First-principles data

Ca2HfZrO6 (P4/mmm) by PBEsol -> lowest optical phonon at the zone centre (negative if imaginary) -174.4 cm⁻¹, mean electronic relative permittivity 4.608, long-wavelength refractive index (mean over directions) 2.147, birefringence (extraordinary less ordinary index) 0.000
α-quartz SiO2 (P3221) by PET-OMAD-S+D3(BJ) (machine-learned potential) -> lowest optical phonon at the zone centre (negative if imaginary) 126.5 cm⁻¹
half-Heusler LuNiSb (F-43m), +1.2% biaxial strain in the (111) plane by MACE-MPA-0 (machine-learned potential) -> lowest optical phonon at the zone centre (negative if imaginary) 150.2 cm⁻¹
hexagonal CdS, +3% biaxial (0001) strain at constant perpendicular cell length by PBE -> lowest optical phonon at the zone centre (negative if imaginary) 46.18 cm⁻¹
As2STe2 (No. 160) by PET-OMAD-S+D3(BJ) (machine-learned potential) -> lowest optical phonon at the zone centre (negative if imaginary) 54.84 cm⁻¹
zincblende GaAs, +2% biaxial (110) strain at constant perpendicular cell length by PBE+D3 -> lowest optical phonon at the zone centre (negative if imaginary) 247.4 cm⁻¹
cubic perovskite CsCaCl3, +3% biaxial (110) strain at constant perpendicular cell length by r2SCAN+rVV10 -> lowest optical phonon at the zone centre (negative if imaginary) 38.90 cm⁻¹
ordered MgSn0.5Si0.5P2 (No. 82) by SevenNet-0 (machine-learned potential) -> lowest optical phonon at the zone centre (negative if imaginary) 107.2 cm⁻¹